- C2H4 on clean amorphous InGaZnO4, 0.86 intact molecules per nm²: r2SCAN+rVV10 (remark: one small patch, and a learned potential made the glass; a bond of the surface opens) energy cost of deforming the surface to its adsorbed geometry 3.25 eV, deformation energy of the adsorbate 3.69 eV, ΔE_int of the deformed adsorbate and slab -8.30 eV, nonlocal vdW term of the adsorption energy -0.16 eV, zero-point vibrational energy difference upon adsorption 0.13 eV, highest adsorbate harmonic frequency 3082 cm⁻¹
- pyrrole adsorbed on amorphous SiO2 with 4.1 Si-CH3 per nm², 0.69 intact molecules per nm²: r2SCAN+rVV10 (remark: one small patch, and a learned potential made the glass) energy cost of deforming the surface to its adsorbed geometry 0.03 eV, deformation energy of the adsorbate 0.01 eV, ΔE_int of the deformed adsorbate and slab -0.72 eV, nonlocal vdW term of the adsorption energy -0.38 eV
- TDMAHf/W(110) adsorption system (bare surface), 0.88 intact molecules per nm²: r2SCAN+rVV10 (remark: at best metastable, as a reacted form is lower in r2SCAN+rVV10) energy cost of deforming the surface to its adsorbed geometry 0.45 eV, deformation energy of the adsorbate 1.53 eV, ΔE_int of the deformed adsorbate and slab -5.95 eV, nonlocal vdW term of the adsorption energy -1.44 eV
- PH3 on clean Ge(100)-p(2×2) with buckled dimers, 0.78 intact molecules per nm²: r2SCAN+rVV10 energy cost of deforming the surface to its adsorbed geometry 0.11 eV, deformation energy of the adsorbate 0.12 eV, ΔE_int of the deformed adsorbate and slab -1.27 eV, nonlocal vdW term of the adsorption energy -0.17 eV, zero-point vibrational energy difference upon adsorption 0.08 eV, highest adsorbate harmonic frequency 2455 cm⁻¹